DFT results

GaAl₅N₅As (No. 1), -2.4% isotropic strain within the (001) plane
functional: HSE06 hybrid DFT
theoretical Eg (direct): 2.190 eV
hole effective mass (harmonic mean over directions): 0.753 m_e
total energy per atom referenced to zero strain: 13.63 meV/atom
average in-plane normal stress (+ tensile, − compressive): -7.659 GPa

YSeCl (No. 59)
functional: HSE06+D3
theoretical Eg (direct): 3.324 eV
median photon energy hν for optical transitions: 7.523 eV

HfSi5N8 (I-4), +2% biaxial strain in the (001) plane
functional: HSE06 hybrid DFT
theoretical Eg (direct): 4.751 eV
total energy per atom referenced to zero strain: 8.048 meV/atom
average in-plane normal stress (+ tensile, − compressive): 6.376 GPa

Si₂GeC₃ (No. 8), -1.6% isotropic strain within the (100) plane
functional: HSE06 hybrid DFT
theoretical Eg (direct): 2.485 eV